DFT results

LISe (LiInSe2) [R-3m, no. 166], (11-20)-oriented surface, slab thickness = 11.7 Å by PET-OMAD-S (machine-learned potential) => surface energy 0.47 J/m²